Calculated properties

Calculations on Mg3MnTe4(1 0 2) surface [I-42m, tetragonal] with r2SCAN+rVV10 yield a valence band maximum below the vacuum level of 5.80 eV.

With r2SCANh, we obtain for Ca3AlAs3 [Pnma, orthorhombic] a magnetic moment per atom of 0.00 μ_B/atom.

Calculations on YNi2Ga(0 0 1) surface [Pnma, orthorhombic] (no spin) with r2SCAN+rVV10 yield a γ_surf of 1.69 J/m².

With r2SCAN meta-GGA, we obtain for the (0001) surface of Sc2In2N [R-3m] an electron work function of 4.38 eV.

With r2SCAN meta-GGA, we obtain for ZrAl8C7 [R-3m] an atomic volume of 11.7 Å3/atom.

Calculations on Zr36Ge18N19 [P-6m2, hexagonal] (no spin) with r2SCAN meta-GGA yield a ΔE_f of -1.24 eV atom⁻¹.

Calculations on a neutral vacancy on the indium sublattice in KAgIn [P2_1/m, monoclinic] with r2SCAN meta-GGA yield a change in net spin moment caused by a single vacancy of 0.00 μB.

With HSE06 hybrid DFT, we obtain for Ga3GeCN3 [Pm, monoclinic] a calculated energy band gap of 3.23 eV.

With r2SCAN meta-GGA, we obtain for ordered GaSb0.5P0.5(1 0 0) surface [P-4m2, tetragonal] a γ_surf of 0.62 J/m².

With r2SCAN+rVV10, we obtain for tetragonal SrBi2Ta2O9 a ΔE_f of -2.64 eV atom⁻¹.

Calculations on ordered CdTe0.5Se0.5(1 0 0) surface [P-4m2, tetragonal] with HSE06, as a correction to r2SCAN yield an electron affinity (EA) from the HSE06 hybrid functional of 4.62 eV and an ionisation energy (IE) of the most stable crystal face calculated with HSE06 of 5.93 eV.

Calculations on Cu2ZrCl6 [P1, triclinic] with r2SCAN+D4 yield a magnetic moment per atom of 0.00 μ_B/atom.

Calculations on Y2Mo3Si4(1 0 0) surface [P2_1/c, monoclinic] with r2SCAN meta-GGA yield a γ_surf of 1.62 J/m².

With r2SCAN meta-GGA, we obtain for Li2PtIn [F-43m, cubic] a magnetic moment per atom of 0.00 μ_B/atom.

With HSEsol, we obtain for ordered Mg0.125Zn0.875O [Cm, monoclinic] a density ρ of 5.47 g cm⁻³ and a signed distance to the hull of all other phases (positive above) of 13 meV atom⁻¹.

Calculations on Ba5La3Te8 [R-3m] with r2SCAN meta-GGA yield a magnetic moment per atom of 0.00 μ_B/atom.